1. HfO2 with a vacant four-coordinated site next to titanium and yttrium under Δμ(O) = −4.15 eV conditions: HSE06 depth of the first electron 2.23 eV, relaxation energy of the first electron 1.12 eV